compound	system	method	isotropic ¹¹B hyperfine coupling a [MHz]	axial ¹¹B hyperfine coupling b (A∥ = a + 2b) [MHz]	quadrupole coupling eQVzz/h of ¹¹B [MHz]	net spin on the atom (in its Voronoi cell) [electrons]
zinc-blende BN	hydrogen–carbon defect pair (H_i–C_B), charge +1, spin 1/2, about C3v symmetry, nucleus: B with 4 N at 1.53 to 1.57 Å, 2.3 Å from the atom with the most spin, mean of 3 alike	DD-PBE0 on HSE06 geometries	18.8	2.24	0.63	0.020